DFT results

α-Al₂O₃ (R-3c), interstitial Ag (Agᵢ), charge +2, spin 1/2, about Ci symmetry, nucleus: Al with 6 O at 1.82 to 1.99 Å, 3.71 Å from the atom with the most spin, mean of 2 alike
functional: HSE06 hybrid DFT
remark: the isotropic part lacks core polarization
smallest-magnitude principal component of A(²⁷Al): 0.73 MHz
²⁷Al principal hyperfine constant A_ii (middle in magnitude): 0.84 MHz
principal ²⁷Al hyperfine coupling of largest magnitude: 3.52 MHz

wurtzite AlN (P63mc), Hf on Al's site next to a vacancy of Al, charge 0, spin 1, about Cs symmetry, nucleus: Al with 4 N at 1.87 to 1.89 Å, 1.87 Å from the atom with the most spin, mean of 2 alike, the higher in isotropic coupling's size of 2 such
functional: HSE06 hybrid DFT
remark: the isotropic part lacks core polarization
smallest-magnitude principal component of A(²⁷Al): -13.8 MHz
²⁷Al principal hyperfine constant A_ii (middle in magnitude): -15.3 MHz
principal ²⁷Al hyperfine coupling of largest magnitude: -15.6 MHz